First-principles data

RPBE//r²SCAN+rVV10 predicts that the removal of one surface atom as TaH(g) on clean (100) surface of cubic TaN after uptake of 5.2 H atoms/nm² (0.77 nm² cell) (remark: not checked against measurements; an upper bound; r2SCAN+rVV10's magnetism here may be an artefact; the slab may be too thin; the starting surface has a lower form) has a minimum removal energy over the sites sampled, any ligands coming from the surface of 7.71 eV.
rev-vdW-DF2//r²SCAN+rVV10 gives the removal of one surface atom as SiCl4(g) on (0001) face of α-quartz SiO2 with 9.7 geminal silanols per nm², after 6.3 OH per nm² were substituted by Cl (1.44 nm² cell) (remark: not checked against measurements; a rebuilt layer, which a real surface needn't reach; an upper bound) a minimum removal energy over the sites sampled, any ligands coming from the surface of 1.61 eV.
rev-vdW-DF2//r²SCAN+rVV10 gives the removal of one surface atom as GeI2(g) on initially bare Ge(100), with buckled dimers (p(2×2)), after adsorbing 3.1 I per nm² (1.28 nm² cell) (remark: not checked against measurements; an upper bound) a minimum removal energy over the sites sampled, any ligands coming from the surface of 3.03 eV.
r²SCAN+rVV10 gives the removal of one surface atom as InCl3(g) on surface of amorphous InGaZnO4, initially clean, with HCl adsorbed at an areal density of 7.7 nm⁻² (1.16 nm² cell) (remark: not checked against measurements; a rebuilt layer, which a real surface needn't reach; an upper bound; one patch of a glass that a learned potential made) a minimum removal energy over the sites sampled, any ligands coming from the surface of 4.39 eV.
r²SCAN+rVV10 gives the removal of one surface atom as NF3(g) on ZrN(100) surface carrying 19.1 adsorbed fluorine atoms per nm², with no adsorbates beforehand (0.84 nm² cell) (remark: not checked against measurements; a rebuilt layer, which a real surface needn't reach; an upper bound; the slab may be too thin) a minimum removal energy over the sites sampled, any ligands coming from the surface of 11.52 eV.
r²SCAN+rVV10 gives the removal of one surface atom as Ru(g) on F-covered Ru(10-10) at a coverage of 1.1 F atoms/nm², starting from the clean surface (0.92 nm² cell) (remark: not checked against measurements; an upper bound; its electronic state is in doubt; r2SCAN+rVV10's magnetism here may be an artefact) a minimum removal energy over the sites sampled, any ligands coming from the surface of 7.91 eV.
RPBE//r²SCAN+rVV10 gives the removal of one surface atom as Nb(g) on bare niobium (110) facet (0.92 nm² cell) (remark: not checked against measurements; an upper bound) a minimum removal energy over the sites sampled, any ligands coming from the surface of 7.62 eV.
RPBE//r²SCAN+rVV10 gives the removal of one surface atom as IrF4(g) on F-covered Ir(100) at a coverage of 10.2 F atoms/nm², starting from the clean surface (1.18 nm² cell) (remark: not checked against measurements; an upper bound) a minimum removal energy over the sites sampled, any ligands coming from the surface of 2.00 eV.